Simulation summary

formula	symmetry	system	measured	functional	remark	result
AsTe	Fm-3m	under biaxial strain of -0.5% in the (001) plane	-	DFT (PBEsol)	-	crystallographic density D_x 6.771 g/cc; mean nearest-neighbour distance 2.911 Å; shortest Te–neighbor distance in the first coordination shell 2.911 Å; maximum distance from Te to its first-shell neighbors 2.931 Å; strain perpendicular to the (001) plane 0.212 %
MnP-type PtGe	Pnma	+2% [010] uniaxial strain	-	PET-OMAD-S (machine-learned potential)	-	E_strain 1.583 meV atom⁻¹; tension-positive uniaxial stress 1.669 GPa
ThGa2	P6/mmm	under biaxial strain of -0.75% in the (0001) plane	unstrained ThGa2 (phase not stated): band gap = 0 eV (a metal, no gap)	r2SCAN meta-GGA	-	computed electronic band gap 0.0 eV
BaPbZr2O6	P4/mmm	-	-	DFT (PBEsol)	-	V/N 14 Å^3/atom
SrCaSn2O6	Pmma	Pmma configuration, 33% heteroatomic pairs	-	MACE-MPA-0 (machine-learned potential)	-	energy relative to the ordered Imm2 structure 2.698 meV atom⁻¹
hexagonal diamond Si	P63/mmc	+2.4% biaxial strain in the (0001) plane	-	DFT (PBEsol)	-	E_strain 15.41 meV atom⁻¹; mean in-plane stress σ_∥ (positive = tensile) 5.002 GPa
β-Pt2Si	-	-	Pt2Si (I4/mmm): formation enthalpy = -213 kJ/mol (298 K)	PET-OMat-S (machine-learned potential)	-	ΔE_f -0.6 eV per atom
HfPbGeSiO8	P2	-	-	GW (G0W0 from PBE)	-	computed electronic band gap 2.7 eV
LaHfNO2	Pmma	-	-	DFT (PBE)	-	crystallographic density D_x 8.449 g/cc; mean nearest-neighbour distance 2.158 Å; a-axis length 5.972 Å; lattice parameter b 3.989 Å; lattice constant c 5.997 Å; mean bond length between the Hf site and its 6 nearest neighbours 2.094 Å
Cu2AuSn	Fm-3m	using the Cu2CoSn cell parameters	-	TPSS	-	density of states within about 0.2 eV of the Fermi energy 0.207 states/eV per atom; ⟨v_F⟩ 12.63 10⁵ m/s
chalcopyrite LiInS2	I-42d	-	-	DFT (PBE)	-	incompressibility 37 GPa
ordered WS1.25Se0.75	Pm	under biaxial strain of -0.5% in the (001) plane	-	HSE06@PBE	-	computed direct band gap 1.580 eV
Ru2Co2Ni	R3m	using the Fe2Co2Ni cell parameters	-	DFT (PBEsol)	-	net magnetization 0.6 Bohr magnetons per atom
V6GaSi	Pm-3	under biaxial strain of -3% in the (001) plane	-	DFT (PBEsol)	-	crystallographic density D_x 6.702 g/cc; mean nearest-neighbour distance 2.319 Å; shortest Si–neighbor distance in the first coordination shell 2.554 Å; maximum distance from Si to its first-shell neighbors 2.642 Å; strain perpendicular to the (001) plane 3.160 %
ZnSe2	P-3m1	-	-	r2SCAN+D3(BJ)	doubtful: it includes the strain energy of another functional's geometry	total energy with respect to the pyrite-type structure 296.4 meV atom⁻¹
MgZn5O6	P31m	-	-	DFT-LDA	-	computed direct band gap 1.370 eV